At the r2SCAN+rVV10 level, the reaction (O)2SiHCl* + H2O → (O)2SiH(OH)* + HCl (co-reactant's ligand exchange; following O-H* + SiHCl3 → O-SiHCl2* + HCl and then O-H* + O-SiHCl2* → (O)2SiHCl* + HCl; the grafted Si is bonded to two O of the surface) on a-SiO₂ surface with an areal OH density of 4.1 × 10¹⁴ cm⁻² (slab area 1.45 nm² per cell) (remark: one patch of a glass that a learned potential made) shows a vibrational zero-point contribution to the adsorption energy ΔE_ads in the pre-reaction complex of 0.09 eV and a zero-point energy correction to the reaction energy (separated reactants to separated products) of -0.04 eV.
At the hybrid DFT (HSE06) level, Cl on O's site next to Hf on Al's site in alpha-Al2O3 (space group R-3c) (in its lowest form at each charge) (remark: the pair may not be bound; not checked against measurements) shows a (2+/+) double donor level above the valence band of 6.04 eV, a d(E_T − E_V)/dp, +2/+1 level of 4 meV/GPa and a pressure coefficient of the energy separation from the (+2/+1) level up to the CBM of 47 meV/GPa.
At the r2SCAN on HSE06 geometries level, an Y–W defect pair (Y_{Hf}–W_{Hf}) in ordered Hf₀.₅Zr₀.₅O₂ (space group Pc) (polar orthorhombic phase, Hf and Zr in alternate (001) planes, charge -1, spin 1, about C1 symmetry, nucleus: Zr with 7 O at 2.04 to 2.31 Å, 3.43 Å from the atom with the most spin) (remark: hardly checked against measurements for such a metal; the isotropic part lacks core polarization; in a test radical the isotropic part was over 25% off the all-electron value) shows a ⁹¹Zr dipolar hyperfine term T (A∥ = a_iso + 2T) of -0.42 MHz.
At the rev-vdW-DF2 level, the band of the N-H stretch of weakly hydrogen-bonded NH bonded to two Hf and Si (one mode per cell) at the reacting site after the step N-H* + SiMe3(NMe2) → N-SiMe3* + HNMe2 on aminated monoclinic HfO₂(001) with 3.8 bridging NH₂ and 3.8 bridging OH per square nanometre (supercell cross-section 1.1 nm²) (remark: not checked against measurements; the product may have lower forms) shows an IR intensity per cell with the field normal to the surface of 3.2 km/mol.
At the DFT (r2SCAN) level, Gd replacing Mg (Gd_{Mg}) in ordered Mg₀.₁₂₅Zn₀.₈₇₅Se (space group F4̄3m) (ordered alloy) shows a Bader charge on Gd for defect charge state q = +1 of 1.83 e.
According to r2SCAN+rVV10 on rev-vdW-DF2 geometries, an ordered monolayer of the alkyne C6H10 (R-C≡CH → RCC* + ½ H2, R = butyl) on (111) face of bare iridium (molecular coverage 5.24 nm⁻², 1 per periodic cell) (remark: not checked against measurements; a thicker slab probably binds a little more strongly) has a reaction energy per molecule relative to the uncoated surface and gas-phase molecules (negative = favorable) of -1.93 eV.
According to DFT (r2SCAN), an O vacancy near the interface of amorphous Al₂O₃ on cubic bixbyite In₂O₃(001) (at a depth of 0.0 Å in amorphous Al₂O₃ from interface 2) (remark: one site in one model; one charge is only metastable; the defect moves or rebonds away from this site; includes a wider rearrangement of the stack; a lower structure may be missing; the same calculation in HSE06 missed its lab check) has an ε(+2/0) relative to the valence band maximum of bixbyite In₂O₃ of 1.90 eV.
At the hybrid DFT (HSE06) level, a Ge–F defect pair (Ge_{Zr}–F_{O}) in monoclinic zirconium(IV) oxide (charge 0, spin 1/2, on the O site with 3 Zr at a mean 2.09 Å, about C1 symmetry, nucleus: O with 1 Ge at 1.89 Å and 3 Zr at 2.18 to 2.32 Å, 1.89 Å from the atom with the most spin) (remark: this charge is never the stable one) shows a p-projected spin magnetization within the atom's PAW sphere of 0.034 electrons.
At the r2SCAN+rVV10 level, a free-standing (101̄1) film of 6 cation layers cut from hexagonal (P-3m1) La₂O₃ (indexed using lattice parameters 3.9, 3.9 and 6.1 Å, 2×1 simulation cell, 3 HF per 55 Å² added to each of the two surfaces) (remark: the same calculation in HSE06 missed its lab check; sensitive to the arrangement of H; the k-mesh can miss a band edge) shows a mean bulk-based ionization potential (IP) of the top and bottom surfaces of 6.25 eV.
At the r2SCAN+rVV10 level, an adsorbed Ir monomer on compressively strained Ag(111) (1.5%, biaxial) (remark: functionals disagree on its spin) shows an adatom–Ag bond length (shortest) at the most stable site of 2.62 Å, a vertical adatom height in the most favourable adsorption site, referenced to the clean surface's outermost atom of 1.95 Å, a q_Bader at the most stable adsorption site of -0.24 e, an abs(m_s) of the adatom from Hirshfeld partitioning, lowest-energy adsorption site of 1.62 μ_B and an E_hcp − E_fcc of 0.016 eV.
At the DFT (r2SCAN) level, an O atom (bonded to 1 In and 2 Ga; 2.81 Å from the defect) at an O vacancy with one H 2.3 Å away (charge -1; as H on metal; the missing O was bonded to 2 In and 2 Zn; the metals nearest to the vacant site are Zn at 1.6 Å, In at 1.8 Å, Zn at 1.9 Å, In at 2.3 Å and Ga at 3.4 Å) in a-InGaZnO₄ (cooling rate 270 K/ps) (remark: not checked against measurements; a learned potential made the glass; it may ionize in a larger cell; metals trap two of the electrons, and in HSE06 such forms are almost never as stable as charge +1; without the cell's charged background, about 0.2 eV higher per unit of positive charge; with the core hole its sign may differ) shows an initial-state chemical shift of the O 1s binding energy from its mean in the defect-free film of 0.67 eV and an initial-state chemical shift of the O 1s XPS binding energy from the same atom's defect-free value of -0.25 eV.
According to DFT (r2SCAN), an Ar interstitial defect (Arᵢ) in elemental ruthenium (Ru) (space group P6₃/mmc) (Ar at its preferred site, with 4 Ru in its coordination shell) has a lowest of the three local vibrational mode energies of Ar (host atoms fixed) of 50 meV, an Ar LVM energy (middle of 3 modes, fixed host) of 50 meV and a ħω_max of the three Ar modes (fixed host) of 57 meV.
According to harmonic transition-state theory on rev-vdW-DF2, the reaction SiH3Cl* → SiH3* + Cl* on Si-terminated IrSi(011) (axes b < a < c) precovered with 8.9 Cl per nm² (cell cross-section 1.57 nm^2) (remark: this method missed its lab check on clean surfaces' barriers; the layer rearranges into a higher form than its reference, and a lower one may exist) has a lg(k_fwd/s⁻¹) at 200 °C of -6.6, a lg(k_fwd/s⁻¹) at 300 °C of -3.4, a lg(k_fwd/s⁻¹) at 400 °C of -1.2, a log10 of the reverse rate constant in s⁻¹ at 300 °C, per site at unit coverages of -6.4 and a common logarithm of the reaction probability per surface collision from the gas phase at 300 °C, layer blocking not included of -16.9.
At the r2SCAN+rVV10 level, the band of the Si-H stretch of SiH bonded to two Si and Sn (one mode per cell) at the reacting site before the step H* + H* → H2(g) (at neighbouring atoms of two dimers in one row (Si-H and Sn-H)) on Si(001)-2x1 with a chemisorbed H layer (supercell cross-section 2.4 nm²) (remark: not checked against measurements) shows an IR intensity per cell with the field normal to the surface of 17 km/mol.
At the rev-vdW-DF2//r2SCAN+rVV10 level, the reaction N2H4 → NHNH2* + H* (dissociative adsorption) on clean (111) surface of Ni (periodic surface cell, 0.83 nm²) (remark: not checked against measurements) shows an E_ads of the unreacted molecule (negative = bound) of -1.25 eV and a reaction energy relative to the separated reactants of -1.67 eV.
According to harmonic transition-state theory on rev-vdW-DF2, the formation of Al(CH₃)₂* and CH₃* from Al(CH₃)₃* on molybdenum (110) precovered with (CH₃)₃CN at an areal density of 2.9 × 10¹⁴ cm⁻² (cell cross-section 1.75 nm^2) (remark: this method missed its lab check on clean surfaces' barriers; an adsorbed state may be short-lived; may be too fast, as any rise to the separated fragments isn't counted) has a lg(k_fwd/s⁻¹) at 200 °C of 11.3, a lg(k_fwd/s⁻¹) at 300 °C of 11.5 and a lg(k_fwd/s⁻¹) at 400 °C of 11.7.
At the rev-vdW-DF2 level, RuAl(110) slab with Al/Ru termination carrying adsorbed Al(CH₃CH(CH₂)CH₃)F₂ (remark: this method missed its lab check on binding energies) shows a harmonic ΔG_ads at 200 °C, 10 Pa of -0.58 eV, a harmonic ΔG_ads at 300 °C, 10 Pa of -0.30 eV and a harmonic ΔG_ads at 400 °C, 10 Pa of -0.03 eV.
At the CCSD(T)//ωB97X-D3(BJ) level, the ligand redistribution SiHCl₃(g) + In(CH₃)₃(g) → SiHCl₂CH₃(g) + In(CH₃)₂Cl(g) (remark: not checked against measurements; its basis overbinds saddles with such heavy atoms, so the barrier is probably too low) shows an activation enthalpy at 298 K relative to the separated reactants on the singlet surface of 73.2 kJ mol⁻¹.
At the DFT (r2SCAN) level, indium monophosphide (InP) (space group P6₃mc) (B4 structure, tensile axis ∥ [101̄0], uniaxial stress state) shows a minimum phonon frequency over q-points commensurate with a small supercell at a tensile strain of 17.5% (excluding acoustic modes at Γ, imaginary given as negative) of 1.30 THz.
According to LAK on r2SCAN geometries, a Ga atom (bonded to 4 O; to 5 O without the defect; 3.83 Å from the defect) at interstitial H (charge -1; as a hydroxyl; nearest metals Ga at 2.4 Å, Zn at 2.5 Å, Zn at 2.5 Å, Ga at 2.8 Å and Ga at 3.0 Å) in amorphous gallium-zinc oxide (1:1 Ga:Zn) (remark: such values missed their lab check; a learned potential made the glass; metals trap two of the electrons; the sign means little, as η is near 1) has a C_Q(⁷¹Ga) of 16.6 MHz.
At the HISS level, W replacing Al (W_{Al}) in w-aluminium nitride (overall spin moment 1 μB when the defect charge is +2, 2 μB when it is +1) (remark: such barriers missed their lab check, and real ones can be far lower) shows an E_b (Marcus), hole capture, q = +1 of 0.86 eV.
At the PW6B95-D3(BJ)//ωB97X-D3(BJ) level, the protonolysis reaction ZrH₂Cl₂(g) + H₂(g) → ZrH₃Cl(g) + HCl(g) (remark: the same calculation in ωB97M-V missed its lab check on transition metals' reaction enthalpies) shows a ΔH_r(T = 298 K) of 210.4 kJ mol⁻¹.
At the r2SCAN+rVV10//rev-vdW-DF2 level, the reaction Rh(C2H4)2(Cp)* → Rh(cyclo[CCHCHCHCH])(C2H4)2* + H* on Rh(211) precovered with 7.9 O per nm² (1.78 nm² cell) (remark: the same calculation in rev-vdW-DF2 missed its lab check on clean surfaces' barriers; the layer rearranges into a higher form than its reference, and a lower one may exist; an adsorbate's ring lies on the surface, and has nearly left its metal; an adsorbed state may be short-lived; the barrier may be too high, as the path starts above the reactants' lowest state; the slab's lower magnetic state isn't used) shows an energy barrier for the surface reaction from the adsorbed initial state of 0.83 eV.
According to transition-state theory on r2SCAN+rVV10, the reaction P-O + HBr → P-Br + H-O of one molecule with one P-O bond in PSG with a 1:8 P:Si atomic ratio (modeled as Si₃₂P₄O₇₄) (single representative site, bond length 1.56 Å, bond angle 127° at the leaving O, nearest neighbors 4 O for the attacked P and 1 P and 1 Si for the leaving O) (remark: not checked against measurements; the glass is a bond-switching model; other bonds change too; the highest of 2 saddles; a higher saddle may lie on the way; no tunnelling or back reaction) has a log10 prefactor (s⁻¹, incl. ZPE term, 25 °C) of 11.1, a log10(k/s⁻¹) at 400 °C, with the molecule already next to the bond of -7.9, a base-10 logarithm of the per-bond reaction rate in s⁻¹ under equilibrium with the gas phase (p = 1 bar, T = 400 °C) of -13.2, a log10 prefactor (s⁻¹, incl. ZPE term, 400 °C) of 11.3, a log10(k/s⁻¹) at 900 °C, with the molecule already next to the bond of 0.3 and a base-10 logarithm of the per-bond reaction rate in s⁻¹ under equilibrium with the gas phase (p = 1 bar, T = 900 °C) of -5.3.
At the r2SCAN-D4//ωB97X-D3(BJ) level, the entrance-channel complex of the gas-phase Ti(CH₃O)₃Cl + CH₃OH → Ti(CH₃O)₄ + HCl protolysis (singlet state) (remark: not checked against measurements) shows an enthalpy minus the summed enthalpies of the isolated reactants, all at 298 K of -43.5 kJ mol⁻¹.
According to ωB97X-D3(BJ), the transition state of the gas-phase protolysis TaCp(CO)4 + CH3OH → Ta(CH3O)(CO)4 + CpH (via the spin-singlet route) has an imaginary frequency magnitude of 992 1/cm and a Hirshfeld charge of the first reactant fragment of 0.02 e.
According to r2SCAN+rVV10, the reaction O-H* + SiH2Cl2 → O-SiH2Cl* + HCl (first ligand exchange) on β-Ga₂O₃(010) slab hydroxylated with 5.8 terminal and 5.8 bridging OH per nm² (slab area 1.37 nm² per cell) (remark: includes a rearrangement of the surface; other bonds change too) has a vibrational zero-point contribution to the adsorption energy ΔE_ads in the pre-reaction complex of 0.07 eV.
According to rev-vdW-DF2, the dissociation of TaF₅* into TaF₄* and F* on the Si-terminated TaSi₂(101̄2) surface precovered with 11.8 Si atoms/nm² (cell cross-section 1.53 nm^2) has a breaking Ta-F bond distance at the TS of 2.68 Å, a magnitude of the imaginary frequency at the transition state in the rigid-slab approximation of 29 1/cm, a Bader charge on the adsorbate in the transition state (net) of -0.69 e and a ZPE(TS) − ZPE(reactant state) of 0.00 eV.
At the binary-encounter-Bethe (BEB) theory on G0W0 levels//ωB97X-D3(BJ) level, gaseous Pt(MeCp)Me2(NH2) (name: amidodimethyl(methylcyclopentadienyl)platinum) (remark: not checked against measurements) shows a total electron-impact ionization cross section at 70 eV of 32.7 Å², a total electron-impact ionization cross section at 100 eV of 31.6 Å², a total electron-impact ionization cross section at 200 eV of 24.9 Å², a total electron-impact ionization cross section at 500 eV of 14.6 Å² and a total electron-impact ionization cross section at 1000 eV of 8.82 Å².
At the r2SCAN with half a core hole level, the mean spectrum of 8 random O atoms in amorphous Ga-Zn oxide (Ga:Zn = 1:2) (defect-free, quenched sample 6, 1 eV broadening, energy scale calibrated to ZnO's measured peak) (remark: such values missed their lab check; a learned potential made the glass) shows an E_onset (O K-edge, σ = 0.25 Mb) of 532.37 eV, a normalized first moment of the O K-edge XAS spectrum over 528–548 eV of 538.96 eV and an O K-edge XAS peak position (only peak) of 536.9 eV.